Task: estimate the r2SCAN+U shifted to the HSE06 gap result for SrMnO3 (Pm-3m).
Answer: 589 nm absorption coefficient due to k-conserving transitions 0.050 per μm and ideal solar cell efficiency for a 0.5 μm thick absorber with direct absorption only 12.8 %

Q: What does r2SCAN give for Ca₂Mg₂Al₁₅ (R-3m)?
A: The DOS at the Fermi level is 0.35 per eV per atom.

Q: What does r2SCAN+rVV10 give for C₈H₂₀I₄N₂Pb (P2₁/c)?
A: The effective mass of holes in the c direction is 0.32 mₑ, the b-axis hole mass mh,b is 0.32 mₑ and the hole effective mass along a* is 15 mₑ.

Task: estimate the r2SCAN+U result for LiAc₂CoO₆ (I4/mmm).
Answer: electron occupation of the 2p subshell per oxygen atom 4.8 and occupied O 2p band centre relative to the VBM -1.96 eV

Task: estimate the r2SCAN result for Sm₂MnGa₆ (Fm-3m) (remark: 4f moments left out).
Answer: fractional change in magnetic moment per fractional change in volume 1.08 and hydrostatic bulk modulus 80.4 GPa

Task: estimate the r2SCAN result for Nb₃Au₂ (I4/mmm).
Answer: mean imaginary part of the interband dielectric function from 800 to 2500 nm 37

Task: estimate the r2SCAN result for CrRhAs (P-62m).
Answer: worst-axis resistivity scaling figure of merit ρ0 × λ 63.1 ×10⁻¹⁶ Ω m²

Q: What does r2SCAN give for Ca2Pd5Bi (I4mm)?
A: The first-neighbor distance r(Pd–Bi) is 2.81 Å, the closest Pd–Pd contact distance is 2.81 Å and the first-neighbor distance r(Ca–Pd) is 2.91 Å.

Q: What does r2SCAN give for germanium oxide (C2/c)?
A: The E(VB) − E(VB−1) is 0.00 eV.

Task: estimate the r2SCAN with spin–orbit coupling result for Sc₂NbMn₅B₂ (P4/mbm).
Answer: Nb orbital moment for magnetization along the c axis -0.020 Bohr magnetons and orbital moment μL of Nb for spins parallel to the a axis -0.023 Bohr magnetons

Task: estimate the r2SCAN result for PrNi₂B₂C (I4/mmm).
Answer: rigidity modulus 76.4 GPa, Young's modulus 201 GPa, Poisson's ratio σ 0.31, crystallographic density Dx 7.08 g/cm3, hydrostatic bulk modulus 180 GPa and elastic anisotropy (universal index) 0.36

Q: What does r2SCAN give for Y₂IrSi₃ (P6₃/mmc)?
A: The CIELAB lightness is 74, the redness (a*) is 1, the b* is -2 and the chroma C* is 2.

Task: estimate the r2SCAN result for Ce₂Cr₂Si₂C (C2/m).
Answer: calculated electronic band gap 0.00 eV

Task: estimate the r2SCAN result for ScZnGa₆ (Cmmm).
Answer: DOS at the Fermi level 0.33 per eV per atom

Task: estimate the r2SCAN+rVV10 result for NaCSO3Cl3·H2O (P21/c).
Answer: me* 5.90 mₑ

Q: What does r2SCAN give for RhPdZnGa (F-43m)?
A: The free-carrier plasma frequency is 5.91 eV, the root-mean-square Fermi velocity is 6.08 ×10⁵ m/s and the ρλ is 11.2 ×10⁻¹⁶ Ω m².